Simulation summary

| Formula | System | Theory | Remark | Result |
|---|---|---|---|---|
| multilayer MoSe₂ with 5 layers in AbA-CaC-AbA-CaC-AbA registry | stacking sequence read from the bottom up, capital letters denote anions | optB86b-vdW | not checked against measurements | ΔV (electrostatic potential averaged over atomic sites, layer 2 − layer 1, counted from the bottom) 58.0 mV; ΔV (electrostatic potential averaged over atomic sites, layer 3 − layer 2, counted from the bottom) -47.5 mV; ΔV (electrostatic potential averaged over atomic sites, layer 4 − layer 3, counted from the bottom) 47.5 mV; ΔV (electrostatic potential averaged over atomic sites, layer 5 − layer 4, counted from the bottom) -58.0 mV |
| 4L WS₂ (AbA/BcB/CbC/BaB) | stacking sequence read from the bottom up, capital letters denote anions | rev-vdW-DF2 | not checked against measurements | ΔV (electrostatic potential averaged over atomic sites, layer 2 − layer 1, counted from the bottom) -52.3 mV; ΔV (electrostatic potential averaged over atomic sites, layer 3 − layer 2, counted from the bottom) -0.6 mV; ΔV (electrostatic potential averaged over atomic sites, layer 4 − layer 3, counted from the bottom) -68.3 mV |
| 5-layer stack of BN in Ab Bc Ab Ca Ab stacking | stacking sequence read from the bottom up, capital letters denote anions | HSE06 on r2SCAN+rVV10 geometries | not checked against measurements | ΔV (electrostatic potential averaged over atomic sites, layer 2 − layer 1, counted from the bottom) 129.7 mV; ΔV (electrostatic potential averaged over atomic sites, layer 3 − layer 2, counted from the bottom) -113.6 mV; ΔV (electrostatic potential averaged over atomic sites, layer 4 − layer 3, counted from the bottom) -115.2 mV; ΔV (electrostatic potential averaged over atomic sites, layer 5 − layer 4, counted from the bottom) 87.8 mV |
| 4-layer WSe₂ with AbA BcB CbC AcA stacking | stacking sequence read from the bottom up, capital letters denote anions | r2SCAN+rVV10 | not checked against measurements | ΔV (electrostatic potential averaged over atomic sites, layer 2 − layer 1, counted from the bottom) -39.8 mV; net electron transfer from layer 1 to the overlying layer 2 1.34 ×10¹² cm⁻²; ΔV (electrostatic potential averaged over atomic sites, layer 3 − layer 2, counted from the bottom) 0.0 mV; net electron transfer from layer 2 to the overlying layer 3 0.00 ×10¹² cm⁻²; ΔV (electrostatic potential averaged over atomic sites, layer 4 − layer 3, counted from the bottom) 39.8 mV; net electron transfer from layer 3 to the overlying layer 4 -1.34 ×10¹² cm⁻² |
| 5-layer stack of MoS2 in AbA BcB CaC AcA CaC stacking | stacking sequence read from the bottom up, capital letters denote anions | r2SCAN+rVV10 | not checked against measurements | ΔV (electrostatic potential averaged over atomic sites, layer 2 − layer 1, counted from the bottom) -47.3 mV; net electron transfer from layer 1 to the overlying layer 2 1.69 ×10¹² cm⁻²; ΔV (electrostatic potential averaged over atomic sites, layer 3 − layer 2, counted from the bottom) -56.6 mV; net electron transfer from layer 2 to the overlying layer 3 1.78 ×10¹² cm⁻²; ΔV (electrostatic potential averaged over atomic sites, layer 4 − layer 3, counted from the bottom) -1.5 mV; net electron transfer from layer 3 to the overlying layer 4 -0.02 ×10¹² cm⁻² |